trigonal Sn₂GeS₃Se₃ (P31m) was studied in PBE+D3(BJ) (remark: doubtful), where its static dielectric constant equals 20.0.
Within r2SCAN+D3(BJ), a two-dimensional (2D) nanosheet of monoclinic HfTaS₂Te₂ (P2/m) (1 layer) is found to have a cleavage energy of 0.41 J/m^2.